DFT results

According to r2SCAN+rVV10, a Pt(111) (Fm3̄m)/Hf₃Ge₂(110) (P4/mbm) stack has a work of interfacial separation of 5.19 J m-2, a d_min (film–substrate) of 2.37 Å and a contact potential difference of 1.40 eV.
At the r2SCAN+rVV10 level, a SrCuAs(101̄0) (P6₃/mmc)/Rb₂HgO₂(001) (I4/mmm) stack shows a work of interfacial separation of 0.683 J m-2, a d_min (film–substrate) of 1.96 Å and an interfacial dipole of 2.41 eV.
At the r2SCAN+rVV10 level, an InS(101) (Pnnm)/LiRhO₂(0001) (R3̄m) stack shows a work of interfacial separation of 0.972 J m-2, a d_min (film–substrate) of 2.21 Å and an interfacial dipole of 2.60 eV.
According to r2SCAN+rVV10, Fd-3m Ge(100) on I41/amd BaCu2O2(001) has a work of interfacial separation of 1.54 J m-2, a d_min (film–substrate) of 1.88 Å and an interfacial dipole of 1.95 eV.